Crystal & Space group & System & Theory & Remark & Result \\
\hline
InGaZnO$_{4}$ (amorphous, quench rate = 270 K/ps) & - & O atom (neighbours Ga at 1.78 Å (which has 4 O), Ga at 1.79 Å (4 O); 3.39 Å from the defect) at interstitial H (charge -1; as H on metal; nearest metals Zn at 1.6 Å, Zn at 1.8 Å, In at 2.7 Å, Zn at 3.2 Å and Zn at 3.6 Å) & HSE06 on r2SCAN geometries & such values missed their lab check; a learned potential made the glass; the structure isn't a minimum in HSE06; usually not the lowest form at this charge & quadrupole coupling C_Q of ¹⁷O -5.92 MHz; field-gradient asymmetry η 0.47 \\
monoclinic hafnium oxide & - & P$_\text{O}$ defect, O site in a shell of 4 Hf, mean radius 2.20 Å, charge states +3 and +2 with net moments of 0 μB and 1 μB respectively, the +2 state being metastable & DD-r2SCAN & it has rearranged away from the named sites; one charge is never the lowest (negative U); such values missed their lab check & vertical emission energy if radiative (electron capture at charge +3) 0.54 eV; vertical photoionization energy (electron release from charge +2) 2.86 eV \\
pair of neutral B and Cu atoms in vacuum & - & lowest state found, referenced to the free atoms & scalar-relativistic MP2 & not checked against measurements & interaction energy (0.1 Å apart) 10241.9 eV; interaction energy (0.125 Å apart) 7126.0 eV; interaction energy (0.15 Å apart) 5176.2 eV; interaction energy (0.2 Å apart) 2945.4 eV; interaction energy (0.25 Å apart) 1806.9 eV; interaction energy (0.3 Å apart) 1182.8 eV \\
silicon carbide & P6$_{3}$mc, No. 186 & H interstitial at SF(4,1) on (0001), polytype 4H, Zhdanov indices listed towards the silicon face, defect charge +1, with respect to its most favourable bulk site on whichever side of the polar fault is lower in energy & HSE06 on r2SCAN geometries (VASP) & not checked against measurements; uncertain by about 0.005 eV from the potential step across the fault & site energy (1.7 Å from the fault's middle towards the anion face, beside 1 C) 0.056 eV; site energy (3.5 Å from the fault's middle towards the anion face, beside 1 C) 0.004 eV \\
TiN(001)/a-Al$_{2}$O$_{3}$/TiN(001) (+5.2 O/nm²) & - & N atom (bonded to 5 Ti at 2.07 to 2.20 Å; in the electrode's outer plane) in a stack & PBEsol ΔSCF on r2SCAN geometries & atoms' shifts narrowly missed their lab check; one small model of the interface; the stack has a lower, rebuilt form & core-level N 1s binding energy (from the Fermi level, calibrated to one measured line) 396.69 eV; core-level N 1s binding-energy shift (relative to the mean line inside the electrode) -0.81 eV; initial-state part of the N 1s shift (relative to the mean line inside the electrode) -0.73 eV; final-state (screening) part of the N 1s shift (relative to the mean line inside the electrode) -0.08 eV \\
paired Y_Hf and V_O at the 180° DW on (100) in o-HfO$_{2}$ (Pca2_1) & - & wall: tetragonal pattern retained and polar layers in register, charge: +1, defect positions: (0, 0, 0) and (0.25, -0.25, -0.25) in nonpolar parent cell, site: O (CN 3), wall area per complex: 51 Å² & r2SCAN+rVV10 & not checked against measurements; uncorrected for its images' field, which can attract the wall & size of its energy difference between the two domains 0.268 eV \\
titanium disilicide & Fddd, No. 70 & off-center O_Si, a < b < c & RPBE & not checked against measurements & formation energy relative to that of O's most stable site (extreme Ti-rich limit, where a native defect costs no energy) 0.00 eV; formation energy relative to that of O's most stable site (extreme Si-rich limit, where a native defect costs no energy) 2.36 eV; formation energy relative to that of O's most stable site (chemical potentials midway between their two extremes) 0.49 eV \\
Ru(0001) with adsorbed Mo(C$_{6}$H$_{6}$)$_{2}$ and no other surface species or termination layer & - & coverage 0.99 per nm², reacted: split into MoC12H10 (on Ru) and 2 × H (on Ru), 2 Mo-C and 2 C-H bonds opened & vdW-DF2 & the same calculation in r2SCAN+rVV10 missed its lab check; other products may be lower & reactive adsorption energy from the gas (negative if exothermic) -0.97 eV \\